Computed values

AlCuRu (F-43m), neutral missing Ru atom, 24-atom cell, μi = μi(pure element) | PET-OMat-S (machine-learned potential) | defect formation enthalpy ΔHf: -1.0 eV
titanium (Cmcm) | WC | density of electronic states g(E) within roughly 0.4 eV on either side of the Fermi level: 1.190 states/eV per atom
ordered Sb2Se1.5Te0.75S0.75, sheet | HSE06 (remark: doubtful: it includes the strain energy of another functional's geometry) | mixing energy relative to isostructural Sb4Se3Te3 and Sb4Se3S3 sheets: 2.797 meV atom⁻¹
HfO2 (Pca21), neutral O vacancy (4-fold site), 24-atom cell, O-rich | PBE | defect formation enthalpy ΔHf: 6.0 eV
Ti2TaNbSi8 (Pm) | LDA | density of electronic states g(E) within roughly 0.4 eV on either side of the Fermi level: 0.415 states/eV per atom
(11-20)-oriented Al2CdHfO6 surface (P-3m1), d_slab = 3.4 Å | PBE | calculated direct band gap: 2.919 eV
rock-salt LaS (Fm-3m), (001) surface, 5.8 Å film | PBEsol+D3(BJ) | density of electronic states g(E) within roughly 0.2 eV on either side of the Fermi level: 0.422 states/eV per atom
antimony(III) sulfide (R-3m), sheet, number of layers: 3 | PBE+D3 | ionization potential (IP): 5.7 eV
carbon (Fmmm), sheet, thickness 1 layer | LDA (remark: doubtful: it includes the strain energy of another functional's geometry) | cleavage energy Ecl: 0.1 J/m^2
ε-tantalum mononitride (P-62m), C-on-N substitution, 1 in every 18 substituted | PBEsol | cell length a: 5.195 Å | cell length c: 2.899 Å | doped-site bond distance d_avg, averaged over the 5 nearest neighbours: 2.132 Å | lattice volume change on a per-atom basis: 0.272 %
(001)-oriented aluminum arsenide surface (Pa-3), d_slab = 13.9 Å | HSE06@PBE | ionization potential (IP): 5.7 eV; vs experiment: AlAs (F-43m): ionisation energy 6 eV
ordered CdTe0.5Se0.5 (P-4m2) | PBE | calculated largest spacing between adjacent energy levels near the Fermi level: 0.403 eV | calculated E_gap (HOMO-LUMO): 0.403 eV
ordered In0.25Ga0.75Te0.25Se0.75 (P1) | PBE+D3(BJ) | calculated largest spacing between adjacent energy levels near the Fermi level: 0.439 eV | calculated E_gap (HOMO-LUMO): 0.439 eV
(0001)-oriented AlGaO3 surface (R-3), d_slab = 8.9 Å | WC | CBM depth below vacuum: 3.1 eV
PdNiSi4 (R-3m), (11-20) surface, 5.9 Å film | rev-vdW-DF2 | work function Φ: 5.1 eV
In3Al2GaZn3O12 (Cm) | MACE-MPA-0 (machine-learned potential) | incompressibility: 157 GPa